First-principles data

* CH₂C(O)CHCC(CC)CC(a) → CH₂C(O)CHCC(C)CC(a) + C(a) on the ruthenium (101̄1) surface: rev-vdW-DF2 breaking C–C bond length in the transition state 1.85 angstrom, magnitude of the imaginary frequency at the transition state in the rigid-slab approximation 458 cm⁻¹, q_ads(TS), net Bader charge -2.49 e, zero-point vibrational energy correction to the forward reaction barrier -0.08 eV